Calculated properties

IrO₂ (space group P4₂/mnm, #136), rutile-type structure, in tension along [100], other stresses relaxed by r²SCAN → Young's modulus (at small strain) 103 GPa
sp²-bonded a-BN, one He atom, at one cell's bottleneck, in a ring of 6 B and 6 N atoms, centred 1.81 Å from the nearest atom of the undisturbed glass, closest contact He to N 2.02 Å, at the transition state by r2SCAN+rVV10 (remark: the glass is a bond-switching model) → Bader charge of He -0.05 e, largest displacement of an atom of the glass 0.22 Å, strain energy of the glass 0.31 eV
oxygen vacancy in 1:2:1 amorphous In-Ga-Zn oxide (In:Ga:Zn cation ratio), mean over 7 sites with 1 In + 2 Ga around the O site by HSE (remark: a learned potential made the glass; not checked against measurements; the RPA puts such levels lower in energy) → transition level below conduction band (+2/0) 0.01 eV, transition level below conduction band (+2/0, with both charges kept at one site) 0.09 eV
a-In-Zn-O (cation ratio In:Zn = 1:1), Zn atom (bonded to 5 O; to 4 O without the defect; 3.45 Å from the defect) at an O vacancy holding one H (charge -1; as H on metal; the missing O was bonded to 3 In and 1 Zn; nearest metals In at 1.7 Å, In at 2.3 Å, In at 2.5 Å, In at 2.5 Å and Zn at 3.5 Å) by r²SCAN (remark: not checked against measurements; a learned potential made the glass; it may ionize in a larger cell; metals trap two of the electrons, and in HSE06 such forms are almost never as stable as charge +1; without the cell's charged background, about 0.2 eV higher per unit of positive charge; with the core hole its sign may differ) → initial-state Zn 1s binding-energy shift (relative to its element's mean in the defect-free film) -0.81 eV, initial-state Zn 1s binding-energy shift (relative to the same atom without the defect) -0.55 eV
AlN (space group P6₃mc, #186), prism-plane stacking fault with (112̄0) fault plane, with a shift of 1/2[1-101] by HSE06 on r2SCAN geometries (remark: not checked against measurements) → fault energy 1100 mJ/m²
MoCl₅* dissociation to MoCl₄* and Cl* on the Mo/N termination of β-Mo₂N(001) by harmonic transition-state theory on optB88-vdW//rev-vdW-DF2 (remark: the same calculation in rev-vdW-DF2 missed its lab check on barriers; it probably has a faster way to split) → log10 of the forward rate constant in s⁻¹ (200 °C) 9.8, log10 of the forward rate constant in s⁻¹ (300 °C) 10.3, log10 of the forward rate constant in s⁻¹ (400 °C) 10.7, log10 of the backward rate constant in s⁻¹ (300 °C, per site at unit coverages) 0.2, log10 of the reaction probability per collision from the gas (300 °C) 0.0
bond-breaking attack of HF with HOAc on the Si–Si bond of the Si model cluster Si(OH)₃-SiH₃ in water, 3 further explicit waters, etchant at 1 mol/L, its parts already together, associative path by LC-ωPBE-D3(BJ)/SMD//B3LYP-D4 (remark: this method missed its lab check) → Gibbs energy of the reactant complex relative to the separated reactants (25 °C) 16.0 kJ/mol, Gibbs energy of the first transition state relative to the separated reactants (Si-F forms, 25 °C) 53.9 kJ/mol, Gibbs energy of the intermediate relative to the separated reactants (adduct, 25 °C) 41.8 kJ/mol, Gibbs energy of the second transition state relative to the separated reactants (Si-Si breaks and H transfer, 25 °C) 87.4 kJ/mol, Gibbs energy of the product complex relative to the separated reactants (25 °C) -107.6 kJ/mol
Y,Ta-codoped polar orthorhombic Hf₀.₅Zr₀.₅O₂ (Pca2₁) with 6.25% Y and 6.25% Ta on the cation sites, (001) film at 0% biaxial strain, one quasi-random Hf14Zr14Y2Ta2O64 cell by r2SCAN+rVV10 → effective coordination number of Ta 6.6, mean bond length of Ta 2.046 Å, effective coordination number of O 3.4, mean bond length of O 2.135 Å
Ga₂BaH₂ (space group P3̄m1, #164), r2SCAN structure by LAK (remark: its Fermi surface is small, so slight doping could change this greatly) → product ρλ of resistivity and mean free path (constant mean free path, along a) 198 ×10⁻¹⁶ Ω m², product ρλ of resistivity and mean free path (constant mean free path, along c) 282 ×10⁻¹⁶ Ω m², product ρλ of resistivity and mean free path (constant mean free path, from the conductivity's mean over directions) 220 ×10⁻¹⁶ Ω m²
β-Si3N4 (space group P63/m), C on N's site next to a vacancy of N, charge +1, spin 1/2, on the N site with 3 Si at a mean 1.74 Å and the N site with 3 Si at a mean 1.74 Å, about C1 symmetry, nucleus: N with 3 Si at 1.72 to 1.74 Å, 2.8 Å from the atom with the most spin by DD-PBE0 on HSE06 geometries (remark: this charge is never the stable one) → isotropic ¹⁴N hyperfine coupling a 6.66 MHz, axial ¹⁴N hyperfine coupling b (A∥ = a + 2b) 1.45 MHz, quadrupole coupling eQVzz/h of ¹⁴N -2.13 MHz, net spin on the atom (in its Voronoi cell) 0.026 electrons
α-cristobalite SiO₂ (101) with silanol number αOH = 4.9 nm⁻² (single silanols), C atom (in a molecule with no bond to the surface; bonded to 2 H and 2 C; one of 2 alike) of intact adsorbed BuOH, coverage 0.61 per nm² by r2SCAN on r2SCAN+rVV10 geometries → Bader charge of C (ground state) 0.03 e, Bader charge of C (with the core hole, counting its charge) -1.08 e, adsorbate's gain of Bader electrons with the core hole (which overstates the charge transfer) 0.05, range of the initial-state C 1s shifts over the like atoms (highest less lowest) 0.24 eV
HfSiO₄ (space group I4₁/amd, #141), Si-on-Hf antisite defect (Si_Hf), charge +1, spin 1/2, about C1 symmetry, nucleus: Si with 5 O at 1.74 to 1.87 Å and 1 Si at 2.54 Å, part of the defect, 3.05 Å from the atom with the most spin by PBEsol on HSE06 geometries (remark: a lower, rearranged state exists; the isotropic part lacks core polarization) → isotropic ²⁹Si hyperfine coupling a 1.32 MHz, axial ²⁹Si hyperfine coupling b (A∥ = a + 2b) -0.25 MHz
amorphous Ga2O3, O atom (bonded to 4 Ga; 2.65 Å from the defect) at interstitial H (charge -1; as H on metal; nearest metals Ga at 1.6 Å, Ga at 2.0 Å, Ga at 2.7 Å, Ga at 2.8 Å and Ga at 3.2 Å) by r²SCAN (remark: such values missed their lab check; a learned potential made the glass; usually not the lowest form at this charge; the sign means little, as η is near 1) → quadrupole coupling C_Q of ¹⁷O -2.88 MHz, field-gradient asymmetry η 0.96
the first intermediate in the aqueous cleavage of the Si-O bond of Si(OSiH3)(OH)2-OSiH3 (a cluster model of SiO2) by HF, 1 further explicit water, etchant at 1 mol/L, associative path; at this point: adduct by B3LYP-D4/C-PCM → Si-O distance (bond to the leaving group) 1.650 Å, Si-F distance (new bond) 1.704 Å, angle between the new bond and the bond to the leaving group 94 degrees
W5Si3 (space group I4/mcm), r2SCAN structure by GGA-PBEsol → ballistic conductance per area (across the (001) plane) 0.441 ×10¹⁵ S/m², ballistic conductance per area (across the (100) plane) 0.507 ×10¹⁵ S/m², ballistic conductance per area (across the (110) plane) 0.486 ×10¹⁵ S/m², ballistic conductance per area (across the (101) plane) 0.468 ×10¹⁵ S/m², ballistic conductance per area (across the (111) plane) 0.476 ×10¹⁵ S/m²
solid Zn(C7H10N2)(acac)2 (C7H10N2 has SMILES CN(C)c1ccncc1), molecular crystal, space group Fdd2, 2 formula units per primitive cell by r2SCAN+rVV10//rev-vdW-DF2 (remark: the same calculation in rev-vdW-DF2 missed its lab check on differences between like compounds) → static sublimation energy (no vibrations) 207.3 kJ/mol, sublimation enthalpy at 298 K (estimated as the static energy minus 2RT) 202.3 kJ/mol